First-principles data

TlScZr2Se6 (thallium scandium zirconium selenide) (No. 148); HSE06; theoretical least direct gap: 2.16 eV
Sb4Se5S (P21/m); Meep, on r²SCAN+rVV10 with the gap of HSE06; wire-grid extinction ratio at 365 nm: 48.4 dB; wire-grid transmittance at 365 nm: 60 %
Pd-Au-Al compound PdAu3Al4 (No. 146); r2SCAN; magnetic moment: 0.00 μB per atom
K2Ba2Te3 (potassium barium telluride) (No. 166); r²SCAN+rVV10; volume: 40.5 Å³ per atom
In16O17 (Cm), (102) surface; r2SCAN; surface energy: 0.73 J/m²
ZnBeTe2 (zinc beryllium telluride) (No. 122); DD-r²SCANH with spin-orbit coupling; theoretical band gap: 2.76 eV
Ta-V-Re compound Ta5VRe4 (No. 123); r2SCAN; formation energy: -0.42 eV per atom
CaGeN2 (P212121); r2SCAN; volume: 13.1 Å³ per atom
PdAu3Be4 (R3); anisotropic Eliashberg theory in PBEsol; superconducting temperature by anisotropic Eliashberg theory: 1.6 K
Ba2HgS3 (Pnma), temperature: 300, mass of: S, mass: 127.6; Boltzmann equation in r²SCAN, with S's mass set to 127.6; mean lattice thermal conductivity at 300 K by the Boltzmann equation in r2SCAN, with one element's mass changed: 0.83 W/(m K); lattice thermal conductivity in its best direction at 300 K by the Boltzmann equation in r2SCAN, with one element's mass changed: 1.12 W/(m K); lattice thermal conductivity in its worst direction at 300 K by the Boltzmann equation in r2SCAN, with one element's mass changed: 0.61 W/(m K); ratio of the best direction's lattice thermal conductivity to the worst's at 300 K by the Boltzmann equation in r2SCAN, with one element's mass changed: 1.83; mean lattice thermal conductivity with one isotope of each element at 300 K by the Boltzmann equation in r2SCAN, with one element's mass changed: 0.83 W/(m K); mean width of the phonons, as a share of their frequency, at 300 K by the Boltzmann equation in r2SCAN, with one element's mass changed: 2.92 %
rhombohedral GeSe, temperature: 300, bands: hse06, carriers: holes, doping: 19; strained cells' levels (r²SCAN, without spin-orbit coupling); holes' deformation potential: 4.4 eV
Ni(ClO3)2 (No. 205); r²SCAN+U; largest atomic moment: 1.73 μB; magnetisation: 0.00 T; lead of parallel spins over the best other order: -13 meV per magnetic atom